Simulation summary

When Si-site In (In_Si) (site 2 of 2) in orthorhombic SiC (Cmc2₁, no. 36) (25% In doping, +2% biaxial strain in the (112̄0) plane) is calculated with DFT (PBEsol) (remark: doubtful), the net μ_spin per cell is 0.157 Bohr magnetons and the maximum local spin moment is 0.043 Bohr magnetons.